DFT results

formula & symmetry & case & method & result \\
\hline
trigonal Cu$_{2}$MgSrSi$_{2}$ & P$\bar{3}$m1 & neutral interstitial hydrogen atom, 24-atom cell & r2SCAN meta-GGA & maximum host-atom displacement 0.224 angstrom \\
VOF & Pnma & (001) surface, 10.3 Å film & DFT-LDA & work function Φ 5.16 eV \\
rhombohedral Zn$_{2}$Cd$_{3}$S$_{2}$Te$_{3}$ & R3m & - & DFT (PBEsol) & Hill shear modulus 16.80 GPa; Hill-averaged Young's modulus 45.28 GPa; elastic stiffness c11 72.29 GPa; elastic stiffness c12 36.81 GPa; elastic stiffness c13 34.22 GPa; elastic stiffness c33 91.23 GPa \\
orthorhombic GeClBr & Pmn2$_{1}$ & germanium-site antimony, 1 in 8 & r2SCAN+rVV10 & cell length a 3.768 angstrom; unit-cell edge length b 6.704 angstrom; c lattice constant 7.065 angstrom; average bond length at the dopant site (6 nearest neighbors) 2.971 angstrom; change in cell volume per atom 2.280 % \\
orthorhombic GaY$_{3}$Si$_{3}$ & Imm2 & (010) surface plane, 10.4 Å film & r2SCAN+SOC & density of states within about 0.2 eV of the Fermi energy 0.547 states/eV per atom \\
Sc2NiAs & Amm2 & (010) surface, 9.1 Å film & DFT-LDA & work function Φ 4.04 eV \\
cubic nickel orthosilicate (Ni$_{2}$SiO$_{4}$) & Fd$\bar{3}$m & silicon-site niobium, 1 in 4 & r2SCAN meta-GGA & total spin magnetic moment of the cell 15 Bohr magnetons; max. atomic spin moment m$_{s}$ 1.651 Bohr magnetons \\
rhombohedral Al$_{3}$CuCo$_{3}$ & R3m & - & SevenNet-0 (machine-learned potential) & ΔE$_{f}$ -0.12 eV per atom \\